MoPb2 in P6_222, hexagonal by DFT (PBE) (remark: without LO-TO splitting) → highest zone-center phonon 150 cm⁻¹
TiVC2 in R-3m, rhombohedral, +2% isotropic strain within the (11-20) plane by vdW-DF → density of states within about 0.2 eV of the Fermi level 0.451 states/eV per atom, mean Fermi velocity 3.810 10⁵ m/s